Within MACE-MPA-0 (machine-learned potential), FeRuP (space group Amm2) is found to have a compression modulus of 223 GPa. Within PET-MAD-S 1.6 (machine-learned potential), ScInN2 (space group Pmmn) is found to have a polycrystalline shear modulus in the Voigt-Reuss-Hill approximation of 117.2 GPa, a VRH Young's modulus of 292.2 GPa, a Poisson's ratio (Voigt–Reuss–Hill average) of 0.247, a polycrystalline longitudinal elastic wave velocity v_l of 7.304 km/s, a transverse elastic wave velocity in the polycrystal of 4.234 km/s and a Debye temperature Θ_D from the average sound velocity of 612.3 K. monoclinic Sr6MnNb2O12 (space group #12) was studied in PBE+U, where its magnetization M equals 0.24 μB/atom. Within PBE+U, monoclinic CuMnTi2F11 (space group #12) is found to have a cell parameter a of 8.893 Å, a cell length b of 6.609 Å, a lattice parameter c of 7.617 Å and a lattice angle β of the conventional cell of 117.0 °. wurtzite InN (space group P63mc) (-4.5% biaxial strain in the (10-10) plane, other dimensions held) was studied in PBEsol, where its E_strained − E_unstrained equals 65.64 meV/atom and its mean in-plane stress σ_∥ (positive = tensile) equals -16.44 GPa. Within PBEsol, a 2D form of Zr2P2ClBr is found to have a cell parameter a of 3.798 Å, a mean nearest-neighbor separation of 2.634 Å, a thickness d from the bottommost to the topmost atom of 7.395 Å, a minimum distance from Br to its nearest neighbors of 2.854 Å and a largest Br–ligand distance in the first coordination shell of 2.854 Å. YSc4GaN6 (space group Cm) (+0.5% biaxial strain in the (100) plane) was studied in r2SCAN, where its cell parameter a equals 10.21 Å, its cell length b equals 4.582 Å, its lattice parameter c equals 6.474 Å, its density ρ equals 4.915 g/cm³, its mean nearest-neighbor separation equals 2.188 Å and its minimum distance from N to its nearest neighbors equals 2.145 Å. Pd2Fe3 (space group R-3m) was studied in MACE-MPA-0 (machine-learned potential), where its compression modulus equals 149 GPa.